formula & space group & theory & remark & result \\
\hline
RbAl(SeO3)(SeO4) & R-3m & r2SCAN meta-GGA & - & enthalpy of formation -1.59 eV atom⁻¹ \\
Sr2ZnSn3 & Cm & r2SCAN meta-GGA & - & enthalpy of formation -0.56 eV atom⁻¹ \\
rubidium silver zirconium selenide (Rb2Ag2ZrSe4) & C222, No. 21 & r2SCAN+rVV10 & - & mean atomic volume 29.4 Å^3/atom \\
silver mercury bromide (AgHgBr3) & Cmc21, No. 36 & r2SCAN+rVV10 & elastically unstable & elastic stiffness constant C44 -3.2 GPa; elastic stiffness constant C55 6.1 GPa; elastic stiffness constant C66 6.8 GPa \\
lanthanum osmium silicide (LaOs2Si2) & I4/mmm, No. 139 & r2SCAN meta-GGA & - & electric field gradient V_zz at La -20.2 ×10²¹ V/m²; asymmetry parameter of the electric field gradient at La 0.00; La quadrupolar coupling constant C_Q (absolute value) 101 MHz; highest NQR transition frequency for La 21.6 MHz; electric field gradient V_zz at Si 2.91 ×10²¹ V/m²; asymmetry parameter of the electric field gradient at Si 0.00 \\
La8Bi3Te4Se & R-3m & r2SCAN+rVV10 & - & 400–700 nm absorption cross section per volume of a sphere in water in the small-particle limit 12 μm²/μm³; 700–1350 nm absorption cross section per volume of a sphere in water in the small-particle limit 17 μm²/μm³ \\
calcium manganese carbide (CaMnC) & P4/nmm, No. 129 & r2SCAN+rVV10 & - & net spin moment 0.00 μ_B/atom \\
GaPTeSe3 & P1, No. 1 & r2SCAN+rVV10 shifted to the HSE06 gap & - & theoretical excess of the optical onset over the energy gap 0.77 eV; direct absorption edge (α = 10 μm⁻¹) 2.75 eV; 589 nm absorption coefficient due to k-conserving transitions 0.043 per μm; limiting efficiency of a 0.5-micrometre-thick solar cell based on the direct absorption spectrum 10.6 % \\
thallium gold tin telluride (TlAuSnTe2) & P2/c, No. 13 & r2SCAN+rVV10 & - & CIELAB lightness 75; CIE a* -1; colour coordinate b* -1; C* 1 \\
Mg-Al compound Mg7Al & P-6m2, No. 187 & r2SCAN meta-GGA & - & number of 3p electrons per aluminum atom in filled states 3.5; mean energy of the filled aluminum 3p states measured from the Fermi level -2.68 eV \\
titanium tin bismuth nitride (Ti4SnBiN2) & P-6m2, No. 187 & r2SCAN meta-GGA & - & hyperbolic window width 0.00 eV; average interband ε₂ between 800 and 2500 nm 35 \\
Cr-Pd-Cu compound CrPd2Cu2 & C2/m, No. 12 & r2SCAN meta-GGA & - & number of 3d electrons per chromium atom in filled states 4.9; mean energy of the filled chromium 3d states measured from the Fermi level -1.84 eV; number of 4d electrons per palladium atom in filled states 9.4; mean energy of the filled palladium 4d states measured from the Fermi level -3.11 eV; number of 3d electrons per copper atom in filled states 9.8; mean energy of the filled copper 3d states measured from the Fermi level -2.61 eV \\
PrPt5 & P6/mmm & r2SCAN meta-GGA & - & elastic stiffness constant C11 293 GPa; elastic stiffness constant C12 148 GPa; elastic stiffness constant C13 138 GPa; elastic stiffness constant C33 365 GPa; elastic stiffness constant C44 73.9 GPa \\
Sc3CoSn & P63/mmc & r2SCAN meta-GGA & - & elastic stiffness constant C11 121 GPa; elastic stiffness constant C12 36.3 GPa; elastic stiffness constant C13 44.6 GPa; elastic stiffness constant C33 149 GPa; elastic stiffness constant C44 49.9 GPa \\
Ca-Au-Ga compound Ca3Au2Ga & P4/mmm, No. 123 & r2SCAN meta-GGA & - & Ca 3d projected DOS at the Fermi level (states/eV per Ca atom) 0.51; Au 5d projected DOS at the Fermi level (states/eV per Au atom) 0.051; Ga 4s projected DOS at the Fermi level (states/eV per Ga atom) 0.047; Ga 4p projected DOS at the Fermi level (states/eV per Ga atom) 0.84 \\
CoU2F10·8H2O & P21/c, No. 14 & r2SCAN+U+rVV10 & - & m_h* (∥ c) 27 m_0 \\
Ca-Cu-Al compound CaCuAl & Pnma, No. 62 & r2SCAN meta-GGA & - & hyperbolic window width 0.00 eV; average interband ε₂ between 800 and 2500 nm 40 \\
calcium lanthanum gallium nitride (CaLa2GaN) & P4/mmm, No. 123 & r2SCAN+rVV10 & - & interband ε_2 at 3 eV 8.6; interband ε_2 at 5 eV 9.1 \\
VC10O6N3H8 & C2, No. 5 & r2SCAN+rVV10 & - & shortest N–H distance 1.02 Å; shortest C–H distance 1.07 Å; shortest C–O distance 1.22 Å; shortest C–N distance 1.33 Å; shortest V–O distance 1.63 Å \\
La-Pd-Pt-Sn compound La2Pd3PtSn2 & P3m1, No. 156 & r2SCAN meta-GGA & - & ε_1 at 633 nm -0.54; imaginary dielectric function ε_2(633 nm) 8.3 \\
Ti-Ir-Pd-Ga compound TiIrPdGa & I-4m2, No. 119 & r2SCAN meta-GGA & metallic, and in good metals electrons carry most of the heat & Pugh's ductility index (B/G) 2.58; longitudinal speed of sound 5.22 km s⁻¹; transverse acoustic velocity 2.64 km s⁻¹; mean acoustic wave velocity 2.95 km s⁻¹; Debye temperature 361 K; κ_L,min 0.98 W m-1 K-1 \\
Ba4GeBr4 & C2/m & HSE06 hybrid DFT & - & theoretical VBM–CBM gap 1.00 eV \\
KLu(SeO4)2 & R-3 & r2SCAN meta-GGA & - & mean atoms-in-molecules (AIM) charge on K 0.91 e; mean atoms-in-molecules (AIM) charge on Lu 2.33 e; mean atoms-in-molecules (AIM) charge on Se 3.00 e; mean atoms-in-molecules (AIM) charge on O -1.15 e \\
Sc2MgPd4In & P4/mmm & r2SCAN meta-GGA & - & interband ε_2 at 0.5 eV 62; interband ε_2 at 0.75 eV 35; interband ε_2 at 1 eV 23; interband ε_2 at 1.25 eV 11; interband ε_2 at 1.5 eV 5.7; interband ε_2 at 2 eV 6.9 \\
ordered Cs1.5K0.5CuP & Pm, No. 6 & r2SCAN+rVV10 & - & mean atoms-in-molecules (AIM) charge on Cs 0.67 e; mean atoms-in-molecules (AIM) charge on K 0.76 e; mean atoms-in-molecules (AIM) charge on Cu -0.08 e; mean atoms-in-molecules (AIM) charge on P -1.31 e \\
Fe-Pt-Au compound Fe2Pt3Au & P4/mmm, No. 123 & r2SCAN meta-GGA & - & electric field gradient V_zz at Fe 1.81 ×10²¹ V/m²; asymmetry parameter of the electric field gradient at Fe 0.00 \\
Ba7Ir(BO3)6 & R-3 & r2SCAN meta-GGA & - & average Bader volume per Ba atom 24.0 Å³; average Bader volume per Ir atom 12.9 Å³; average Bader volume per B atom 1.7 Å³; average Bader volume per O atom 15.5 Å³ \\
La-Pt-Cu compound LaPtCu & P-6m2, No. 187 & r2SCAN meta-GGA & - & number of 3d electrons per copper atom in filled states 9.7; mean energy of the filled copper 3d states measured from the Fermi level -3.00 eV \\
ordered Hg0.5Zn0.5Cl & I4/mcm, No. 140 & r2SCAN+rVV10 & - & electron effective mass m_n* (density of states) 1.1 m_0; effective density of states for electrons at room temperature 2.8e+19 per cm³; energy difference between the first and second conduction bands 0.51 eV; hole eff. mass 0.14 m_0; DOS effective mass m*_DOS (holes) 0.55 m_0; N_V (300 K) 1e+19 per cm³ \\
strontium palladium aluminum silicide (SrPdAlSi2) & I-4m2, No. 119 & r2SCAN meta-GGA & - & electric field gradient V_zz at Sr 0.40 ×10²¹ V/m²; asymmetry parameter of the electric field gradient at Sr 0.00; Sr quadrupolar coupling constant C_Q (absolute value) 2.97 MHz; highest NQR transition frequency for Sr 0.495 MHz; electric field gradient V_zz at Pd -3.54 ×10²¹ V/m²; asymmetry parameter of the electric field gradient at Pd 0.00 \\
scandium aluminum germanide (ScAlGe2) & P4/mmm, No. 123 & r2SCAN meta-GGA & - & number of 3d electrons per scandium atom in filled states 2.1; mean energy of the filled scandium 3d states measured from the Fermi level -2.71 eV; number of 3p electrons per aluminum atom in filled states 2.0; mean energy of the filled aluminum 3p states measured from the Fermi level -4.84 eV; number of 4s electrons per germanium atom in filled states 1.5; mean energy of the filled germanium 4s states measured from the Fermi level -8.43 eV \\
CrSn(SO4)2 & C2/m & HSE06 hybrid DFT & - & theoretical VBM–CBM gap 3.16 eV \\